Computed values

Within r2SCAN, CaAuZn2Al [Imm2] is found to have a shortest Zn–Zn distance of 2.53 Å, an Au–Zn nearest-neighbor distance of 2.56 Å, an Au–Al nearest-neighbor distance of 2.58 Å and a Ca–Au nearest-neighbor distance of 3.20 Å.